First-principles data

At the r2SCAN level, Ti2RhCu (I4/mmm) shows a permittivity at 633 nm (ε1) of -2.4 and a permittivity at 633 nm (ε2) of 14. At the r2SCAN level, Pd5SbTe (P4/mmm, No. 123) shows a permittivity at 633 nm (ε1) of -5.8 and a permittivity at 633 nm (ε2) of 11. At the r2SCAN level, V4Mn3Rh (P4/mmm, No. 123) shows a permittivity at 633 nm (ε1) of -0.93 and a permittivity at 633 nm (ε2) of 21. At the r2SCAN level, Pd4GeSi3 (Pm, No. 6) shows a permittivity at 633 nm (ε1) of 4.5 and a permittivity at 633 nm (ε2) of 19. According to r2SCAN, YPt4CuAl2 (R-3m, No. 166) has a permittivity at 633 nm (ε1) of -9.2 and a permittivity at 633 nm (ε2) of 21. According to r2SCAN, La2Zn2Al3 (C2/m, No. 12) has a permittivity at 633 nm (ε1) of -0.19 and a permittivity at 633 nm (ε2) of 28. According to r2SCAN, BiSc2WO8 (Cmmm, No. 65) has a permittivity at 633 nm (ε1) of 5.2 and a permittivity at 633 nm (ε2) of 0.70. According to r2SCAN, PtVS2 (P63/mmc, No. 194) has a permittivity at 633 nm (ε1) of 7.5 and a permittivity at 633 nm (ε2) of 14. According to r2SCAN, ScZrGe4 (Amm2, No. 38) has a permittivity at 633 nm (ε1) of -0.61 and a permittivity at 633 nm (ε2) of 24. According to r2SCAN, Sr2MgAu2 (P4/mbm, No. 127) has a permittivity at 633 nm (ε1) of -11 and a permittivity at 633 nm (ε2) of 13. At the r2SCAN level, SrNi4SbAs2 (P4/mmm, No. 123) shows a permittivity at 633 nm (ε1) of -6.2 and a permittivity at 633 nm (ε2) of 10. At the r2SCAN level, BaRh2P2 (C2/c, No. 15) shows a permittivity at 633 nm (ε1) of 0.39 and a permittivity at 633 nm (ε2) of 14. According to r2SCAN, Sc2RhIn (P4/mmm, No. 123) has a permittivity at 633 nm (ε1) of 0.32 and a permittivity at 633 nm (ε2) of 16. At the r2SCAN level, Ti3Ir2Sn3 (P-62m) shows a permittivity at 633 nm (ε1) of 6.5 and a permittivity at 633 nm (ε2) of 30. According to r2SCAN, Y2Pd3Ag4 (C2/m, No. 12) has a permittivity at 633 nm (ε1) of 1.8 and a permittivity at 633 nm (ε2) of 11. According to r2SCAN, Hf5In3 (P4/mmm, No. 123) has a permittivity at 633 nm (ε1) of 6.2 and a permittivity at 633 nm (ε2) of 24.